* titanium silicide (TiSi) in Pnma, vacancy-mediated Ni diffusion, on Ti's site, paired with a vacancy of Ti, axes b < c < a: RPBE on r2SCAN geometries (remark: not checked against measurements; activation energies built on it missed their lab check) migration energy along [010] 2.99 eV, upper-bound activation energy for migration in three dimensions 3.41 eV, energy of the highest solute–vacancy exchange transition state above the lowest-energy solute–vacancy pair 0.80 eV
* an O vacancy with added H near the interface of orthorhombic Hf0.5Zr0.5O2(100) on amorphous SiO2, 1.8 Å into the orthorhombic Hf0.5Zr0.5O2 from interface 1: DFT-HSE06 (remark: one site in one model; a metastable level; the passivant doesn't stay bonded at the defect; includes a wider rearrangement of the stack; its depth differs with its charge; this method missed its lab check) CTL (+2/+1) relative to the o-Hf0.5Zr0.5O2 VBM 2.53 eV